Calculated properties

## surface reaction Al(CH3CH(CH2)CH3)3* -> Al(CH3CH(CH2)CH3)2* + CH3CH(CH2)CH3* on Al3Sc(111) terminated by both Al and Sc, precovered with 5.4 I per nm², 2.03 nm² surface supercell
harmonic transition-state theory on r2SCAN+rVV10//rev-vdW-DF2 results
remark: the same calculation in rev-vdW-DF2 missed its lab check on clean surfaces' barriers; the saddle has no imaginary mode on a rigid slab; any barrier to entering the layer is left out; may be too fast, as any rise to the separated fragments isn't counted
log10 of the reaction probability per collision from the gas (300 °C, if the layer doesn't block it): -8.2

## the reaction Ru(acac)3* → Ru(acac)2* + acac* on Al-terminated RuAl(100) precovered with 1.9 CH3CH(CH2)CH3 per nm², 1.61 nm² cell, acac: acetylacetonate
harmonic transition-state theory on optB88-vdW//rev-vdW-DF2 results
remark: the same calculation in rev-vdW-DF2 missed its lab check on clean surfaces' barriers; a lower path may have been missed; any barrier to entering the layer is left out; no saddle, and the path may rise further; may be too fast, as any rise to the separated fragments isn't counted
log10 of the reaction probability per collision from the gas (300 °C, if the layer doesn't block it): 0.0

## breakup of surface-bound (CH3)2NNH2 into adsorbed N(CH3)2 and NH2 fragments on the (110) face of molybdenum already carrying 10.7 CO per square nanometer, 1.12 nm² surface supercell
harmonic transition-state theory on RPBE//rev-vdW-DF2 results
remark: any barrier to entering the layer is left out; may be too fast, as any rise to the separated fragments isn't counted
log10 of the reaction probability per collision from the gas (300 °C, if the layer doesn't block it): -28.4

## Si2H6* → SiH3SiH2* + H* on Br-precovered, Si-terminated tetragonal MoSi2(112) (6.5 Br/nm²), 1.24 nm² surface supercell
harmonic transition-state theory on optB88-vdW//rev-vdW-DF2 results
remark: the same calculation in rev-vdW-DF2 missed its lab check on clean surfaces' barriers; the layer has a lower arrangement that the search missed; the surface itself rearranges
log10 of the reaction probability per collision from the gas (300 °C, if the layer doesn't block it): -9.0

## the reaction AlI3* → AlI2* + I* on Al/Ni-terminated NiAl(110) precovered with 7.5 Cl per nm², 0.94 nm² cell
harmonic transition-state theory on optB88-vdW//rev-vdW-DF2 results
remark: the same calculation in rev-vdW-DF2 missed its lab check on clean surfaces' barriers; the saddle has no imaginary mode on a rigid slab; any barrier to entering the layer is left out; may be too fast, as any rise to the separated fragments isn't counted
log10 of the reaction probability per collision from the gas (300 °C, if the layer doesn't block it): 0.0

## elementary step HCOOH* → COOH* + H* on F-covered Ir(211) with 12.8 preadsorbed F atoms per nm², 1.09 nm² surface supercell
harmonic transition-state theory on optB88-vdW//rev-vdW-DF2 results
remark: the same calculation in rev-vdW-DF2 missed its lab check on clean surfaces' barriers; the layer rearranges into a higher form than its reference, and a lower one may exist; any barrier to entering the layer is left out
log10 of the reaction probability per collision from the gas (300 °C, if the layer doesn't block it): -6.6

## reaction SiH3N(CH3)2* → N(CH3)2* + SiH3* on Si-terminated CoSi2(111) whose surface already holds 3.6 CO per nm², 1.12 nm² surface supercell
harmonic transition-state theory on optB88-vdW//rev-vdW-DF2 results
remark: the same calculation in rev-vdW-DF2 missed its lab check on clean surfaces' barriers; a lower path may have been missed; any barrier to entering the layer is left out; may be too fast, as any rise to the separated fragments isn't counted
log10 of the reaction probability per collision from the gas (300 °C, if the layer doesn't block it): -3.7

## reaction Rh(EtCp)(cod)* → Rh(cyclo[CH2CH2CHCHCH2CHCHCH])(EtCp)* + H* on Rh(111) precovered with 1.3 (EtCp) per nm², 1.57 nm² cell, cod: 1,5-cyclooctadiene
harmonic transition-state theory on optB88-vdW//rev-vdW-DF2 results
remark: the same calculation in rev-vdW-DF2 missed its lab check on clean surfaces' barriers; any barrier to entering the layer is left out; may be too fast, as any rise to the separated fragments isn't counted
log10 of the reaction probability per collision from the gas (300 °C, if the layer doesn't block it): 0.0

## the reaction Si3H8* → SiH3SiHSiH3* + H* on Si-terminated TaSi2(10-12) precovered with 15.7 F per nm², 1.53 nm² cell
harmonic transition-state theory on r2SCAN+rVV10//rev-vdW-DF2 results
remark: the same calculation in rev-vdW-DF2 missed its lab check on clean surfaces' barriers; the layer has a lower arrangement that the search missed; the surface itself rearranges; counts from the reactant's rearranged layer; the top may be too high, as its layer is in a higher form than the reactant's; the search may have missed a lower arrangement of the layer; may include a further rebuilding of the surface
log10 of the reaction probability per collision from the gas (300 °C, if the layer doesn't block it): -11.1

## reaction Cu(hfac)(cod)* → Cu(hfac)* + cod* on Al-terminated θ-CuAl2(001) precovered with 3.8 C2H5 per nm², 1.83 nm² cell, cod: 1,5-cyclooctadiene, hfac: hexafluoroacetylacetonate
harmonic transition-state theory on RPBE//rev-vdW-DF2 results
remark: the surface itself rearranges; the layer rearranges into a higher form than its reference, and a lower one may exist; may be too fast, as any rise to the separated fragments isn't counted; further bonds break past the saddle
log10 of the reaction probability per collision from the gas (300 °C, if the layer doesn't block it): -21.5

## the reaction SiH3N(CH3)2* → SiH2N(CH3)2* + H* on Si-terminated C54-TiSi2(111) precovered with 8.8 Br per nm², 1.36 nm² cell
harmonic transition-state theory on optB88-vdW//rev-vdW-DF2 results
remark: the same calculation in rev-vdW-DF2 missed its lab check on clean surfaces' barriers; the layer has a lower arrangement that the search missed; the surface itself rearranges; the search may have missed a lower arrangement of the layer; may include a further rebuilding of the surface; the layer is metastable; may be too fast, as any rise to the separated fragments isn't counted
log10 of the reaction probability per collision from the gas (300 °C, if the layer doesn't block it): -12.5

## elementary step RuCl2(CO)3* → RuCl(CO)3* + Cl* on Si-covered Ru(0001) with 11.8 preadsorbed Si atoms per nm², 1.02 nm² surface supercell
harmonic transition-state theory on r2SCAN+rVV10//rev-vdW-DF2 results
remark: the same calculation in rev-vdW-DF2 missed its lab check on clean surfaces' barriers; the layer has a lower arrangement that the search missed; an earlier saddle may be higher; may be too fast, as any rise to the separated fragments isn't counted
log10 of the reaction probability per collision from the gas (300 °C): 0.0